## calcium nitride (Ca3N2) in C2/m, monoclinic, positive charge carriers (holes)
HSE06 + spin-orbit coupling results
S at carrier concentration 1e+18 cm⁻³ and T = 900 K: 753 uV/K
S at carrier concentration 1e+19 cm⁻³ and T = 900 K: 555 uV/K
S at carrier concentration 1e+20 cm⁻³ and T = 900 K: 358 uV/K
S at carrier concentration 1e+21 cm⁻³ and T = 900 K: 173 uV/K

## B8 barium oxide, n-type carriers
r2SCAN + spin-orbit coupling results
S at carrier concentration 1e+18 cm⁻³ and T = 900 K: -674 uV/K
S at carrier concentration 1e+19 cm⁻³ and T = 900 K: -476 uV/K
S at carrier concentration 1e+20 cm⁻³ and T = 900 K: -282 uV/K
S at carrier concentration 1e+21 cm⁻³ and T = 900 K: -118 uV/K

## RbScS2 in R-3m, rhombohedral, n-type carriers
r2SCAN + spin-orbit coupling results
S at carrier concentration 1e+18 cm⁻³ and T = 900 K: -719 uV/K
S at carrier concentration 1e+19 cm⁻³ and T = 900 K: -521 uV/K
S at carrier concentration 1e+20 cm⁻³ and T = 900 K: -325 uV/K
S at carrier concentration 1e+21 cm⁻³ and T = 900 K: -147 uV/K

## Al2S3 in I41/amd, electrons
HSE06 + spin-orbit coupling results
S at carrier concentration 1e+18 cm⁻³ and T = 900 K: -591 uV/K
S at carrier concentration 1e+19 cm⁻³ and T = 900 K: -395 uV/K
S at carrier concentration 1e+20 cm⁻³ and T = 900 K: -212 uV/K
S at carrier concentration 1e+21 cm⁻³ and T = 900 K: -72 uV/K

## Sr3Sc(BO3)3 in R-3, rhombohedral, n-type carriers
r2SCAN + spin-orbit coupling results
remark: The electrons are so heavy that they may hop rather than move in bands, which the calculation assumes
S at carrier concentration 1e+18 cm⁻³ and T = 900 K: -901 uV/K
S at carrier concentration 1e+19 cm⁻³ and T = 900 K: -702 uV/K
S at carrier concentration 1e+20 cm⁻³ and T = 900 K: -504 uV/K
S at carrier concentration 1e+21 cm⁻³ and T = 900 K: -304 uV/K

## Zn3Ta2O8 in C2/c, monoclinic, positive charge carriers (holes)
r2SCAN + spin-orbit coupling results
remark: The holes are so heavy that they may hop rather than move in bands, which the calculation assumes
S at carrier concentration 1e+18 cm⁻³ and T = 900 K: 851 uV/K
S at carrier concentration 1e+19 cm⁻³ and T = 900 K: 653 uV/K
S at carrier concentration 1e+20 cm⁻³ and T = 900 K: 454 uV/K
S at carrier concentration 1e+21 cm⁻³ and T = 900 K: 256 uV/K

## lithium tetrabromogallate (LiGaBr4) in P2_1/c, monoclinic, n-type carriers
HSE06 + spin-orbit coupling results
S at carrier concentration 1e+18 cm⁻³ and T = 900 K: -576 uV/K
S at carrier concentration 1e+19 cm⁻³ and T = 900 K: -379 uV/K
S at carrier concentration 1e+20 cm⁻³ and T = 900 K: -197 uV/K
S at carrier concentration 1e+21 cm⁻³ and T = 900 K: -83 uV/K

## tin tetraborate (SnB4O7) in Pmn2_1, orthorhombic, positive charge carriers (holes)
r2SCAN + spin-orbit coupling results
S at carrier concentration 1e+18 cm⁻³ and T = 900 K: 738 uV/K
S at carrier concentration 1e+19 cm⁻³ and T = 900 K: 540 uV/K
S at carrier concentration 1e+20 cm⁻³ and T = 900 K: 345 uV/K
S at carrier concentration 1e+21 cm⁻³ and T = 900 K: 171 uV/K

## Mg3Ga2Se6 in R3, rhombohedral, positive charge carriers (holes)
r2SCAN + spin-orbit coupling results
S at carrier concentration 1e+18 cm⁻³ and T = 900 K: 725 uV/K
S at carrier concentration 1e+19 cm⁻³ and T = 900 K: 527 uV/K
S at carrier concentration 1e+20 cm⁻³ and T = 900 K: 329 uV/K
S at carrier concentration 1e+21 cm⁻³ and T = 900 K: 133 uV/K

## yttrium nitride (YN) in P6_3/mmc, hexagonal, positive charge carriers (holes)
HSE06 + spin-orbit coupling results
S at carrier concentration 1e+18 cm⁻³ and T = 900 K: 584 uV/K
S at carrier concentration 1e+19 cm⁻³ and T = 900 K: 388 uV/K
S at carrier concentration 1e+20 cm⁻³ and T = 900 K: 208 uV/K
S at carrier concentration 1e+21 cm⁻³ and T = 900 K: 103 uV/K

## MgCdSe2 in R3m, rhombohedral, positive charge carriers (holes)
HSE06 + spin-orbit coupling results
S at carrier concentration 1e+18 cm⁻³ and T = 900 K: 674 uV/K
S at carrier concentration 1e+19 cm⁻³ and T = 900 K: 477 uV/K
S at carrier concentration 1e+20 cm⁻³ and T = 900 K: 286 uV/K
S at carrier concentration 1e+21 cm⁻³ and T = 900 K: 130 uV/K

## BaAu2(SO4)4 in C2/m, monoclinic, n-type carriers
HSE06 + spin-orbit coupling results
remark: The electrons are so heavy that they may hop rather than move in bands, which the calculation assumes
S at carrier concentration 1e+18 cm⁻³ and T = 900 K: -814 uV/K
S at carrier concentration 1e+19 cm⁻³ and T = 900 K: -615 uV/K
S at carrier concentration 1e+20 cm⁻³ and T = 900 K: -417 uV/K
S at carrier concentration 1e+21 cm⁻³ and T = 900 K: -217 uV/K

## CaMo2O7 in P2_1, monoclinic, n-type carriers
r2SCAN + spin-orbit coupling results
remark: The electrons are so heavy that they may hop rather than move in bands, which the calculation assumes
S at carrier concentration 1e+18 cm⁻³ and T = 900 K: -819 uV/K
S at carrier concentration 1e+19 cm⁻³ and T = 900 K: -620 uV/K
S at carrier concentration 1e+20 cm⁻³ and T = 900 K: -422 uV/K
S at carrier concentration 1e+21 cm⁻³ and T = 900 K: -221 uV/K

## potassium orthosilicate (K4SiO4) in P2_1/c, monoclinic, positive charge carriers (holes)
r2SCAN + spin-orbit coupling results
remark: The holes are so heavy that they may hop rather than move in bands, which the calculation assumes
S at carrier concentration 1e+18 cm⁻³ and T = 900 K: 852 uV/K
S at carrier concentration 1e+19 cm⁻³ and T = 900 K: 654 uV/K
S at carrier concentration 1e+20 cm⁻³ and T = 900 K: 456 uV/K
S at carrier concentration 1e+21 cm⁻³ and T = 900 K: 256 uV/K

## ThCu2Si2 in I4/mmm, tetragonal, n-type carriers
r2SCAN + spin-orbit coupling results
remark: The undoped crystal's own electrons and holes change the coefficient by 10 μV/K or more up to 10²¹ per cm³ at 300 K, up to 10²¹ at 600 K and up to 10²¹ at 900 K, and the second set's often at heavier doping and lower temperature too. Those values, of which some even have their sign reversed, hang on the overlap, and on giving electrons and holes the same relaxation time. r2SCAN can close a real gap
S at carrier concentration 1e+18 cm⁻³ and T = 900 K: -3 uV/K
S at carrier concentration 1e+19 cm⁻³ and T = 900 K: -3 uV/K
S at carrier concentration 1e+20 cm⁻³ and T = 900 K: -3 uV/K
S at carrier concentration 1e+21 cm⁻³ and T = 900 K: -9 uV/K

## Cu2ZrSe2S in C2/m, monoclinic, n-type carriers
r2SCAN + spin-orbit coupling results
remark: The undoped crystal's own electrons and holes change the coefficient by 10 μV/K or more up to 10¹⁸ per cm³ at 600 K and up to 10¹⁹ at 900 K, and the second set's often at heavier doping and lower temperature too. Those values hang on the gap, and on giving electrons and holes the same relaxation time. r2SCAN usually makes a gap too narrow. HSE06 gives these bands a gap of 1.15 eV
S at carrier concentration 1e+18 cm⁻³ and T = 900 K: -118 uV/K
S at carrier concentration 1e+19 cm⁻³ and T = 900 K: -350 uV/K
S at carrier concentration 1e+20 cm⁻³ and T = 900 K: -256 uV/K
S at carrier concentration 1e+21 cm⁻³ and T = 900 K: -68 uV/K